| Compound | Symmetry | System | Functional | Remark | Result |
|---|---|---|---|---|---|
| CrOBr | No. 59 | neutral chromium vacancy, 24-atom cell | DFT (LDA) | - | net spin moment of the cell 18 μB; largest spin moment on one atom 2.827 μB |
| tetragonal spinel ZnMn2O4 | - | neutral antisite manganese on the zinc sublattice, 28-atom cell | DFT-PBEsol | not the ground state | mean outward shift of the defect site's first shell of neighbours 0.020 Å; largest shift of a host atom 0.029 Å |
| In3GaSe3S | P3m1 | neutral Ga vacancy, 32-atom cell | DFT (LDA) | doubtful | net spin moment of the cell 0.454 μB; largest spin moment on one atom 0.062 μB |
| MgZnO2 | No. 8 | nitrogen incorporated on the oxygen sublattice (site 5 of 6), 16.7% N | DFT-PBE | - | lattice constant a 11.88 Å; lattice constant b 3.290 Å; lattice constant c 7.870 Å; mean distance from the doped site to its 4 nearest neighbours 2.033 Å; change in volume per atom 1.680 % |
| 3R-MoSSe | - | two-dimensional (2D) nanosheet, 1 layer | DFT (r2SCAN) | - | computed smallest direct gap 1.765 eV |
| AuTl2 | No. 140 | - | optB88-vdW | doubtful: it includes the strain energy of another functional's geometry | formation energy 0.0 eV per atom |
| KAlF4 | No. 119 | cesium incorporated on the potassium sublattice, 1 in 8 | PET-OMat-S (machine-learned potential) | - | substitution energy 0.0 eV |
| InGaAsP (010) | No. 26 | 21.5 Å film | AM05 | - | electron affinity 4.1 eV |
| BP | No. 194 | carbon incorporated on the phosphorus sublattice, 1 in 18 | rev-vdW-DF2 | - | lattice constant a 3.182 Å; lattice constant c 7.126 Å; mean distance from the doped site to its 3 nearest neighbours 1.571 Å; change in volume per atom -1.245 % |
| PdIn | No. 123 | mercury incorporated on the indium sublattice, under +1% of biaxial strain in the (001) plane, 6.25% Hg | DFT-PBE | - | lattice constant a 3.339 Å; lattice constant c 3.247 Å; mean distance from the doped site to its 8 nearest neighbours 2.925 Å; change in volume per atom -0.332 % |
| α-GaN | - | neutral interstitial oxygen atom, 36-atom cell | DFT-PBEsol | - | largest shift of a host atom 0.532 Å |
| Zn2STe (11-20) | No. 160 | 8.1 Å film | revTPSS | - | electron affinity 3.4 eV |